With HISS, we obtain for a nanosheet of Mo2 S6 Ta1 (Cm) (layer count 2) an electron work function of 6.3 eV.
In experiments on SiO2 (amorphous, fused silica), the band gap is 9.0 eV (298 K). Calculations on silicon dioxide (SiO2) (C2/m) with HSE06 hybrid DFT yield a computed largest energy gap near the Fermi level of 7.336 eV and a computed HOMO-LUMO gap of 7.336 eV.
With SevenNet-0 (machine-learned potential), we obtain for Cd1 Ge4 O2 S12 Sr4 Zn1 (P-4) a polycrystalline shear wave velocity of 2.186 km s⁻¹ and a Θ_D (elastic) of 251.3 K.
With r2SCAN meta-GGA, we obtain for lutetium incorporated on the lead sublattice in lead diselenide (PbSe2) (I4/mcm) (6.25% Lu doping) an a of 6.473 Å, a c lattice constant of 7.749 Å, an average bond length at the dopant site (8 nearest neighbors) of 2.969 Å and a volumetric strain based on volume per atom of -0.821 %.
Calculations on the (10-10) face of Cd1 Cu1 Gd1 (P-62m) (d_slab = 12.8 Å) with DFT (PBEsol) yield an E_surf of 1.4 J m⁻².
With SevenNet-l3i5 (machine-learned potential), we obtain for CaInGe (P63/mmc) a formation energy of -0.4 eV per atom.
With HISS, we obtain for the (100) face of Fr1 K2 Nb1 O4 (I-42m) (d_slab = 6.5 Å) (remark: doubtful: it includes the strain energy of another functional's geometry) an E_surf of 0.3 J m⁻².
With r2SCAN+SOC, we obtain for fcc plutonium dihydride (remark: not the ground state) an electronic density of states near the Fermi level (within about 0.4 eV) of 0.939 states/eV per atom, a largest local magnetic moment (spin contribution) of 5.024 μ_B and a magnitude of the largest atomic orbital magnetic moment of 1.637 μ_B.
With DFT (PBEsol), we obtain for Ni3 Sc2 Y1 (P4/mmm) a lowest optical phonon frequency at Γ (imaginary shown as negative) of 83.57 1/cm.
With DFT (PBEsol), we obtain for the (100) face of Al4 As4 Ga1 Sb1 (I-4m2) (d_slab = 8.2 Å) an electron affinity of 4.3 eV.
With TM, we obtain for Ba1 Cu1 Pd1 Sb2 (P4/nmm) (remark: doubtful: it includes the strain energy of another functional's geometry) a formation energy of -0.7 eV per atom.
Measurements on Ni (Fm-3m) find a saturation moment per atom of 0.6 μB (bulk value). Calculations on Ni (Fm-3m) with DFT (PBEsol) yield a net magnetization of 0.6 μB/atom.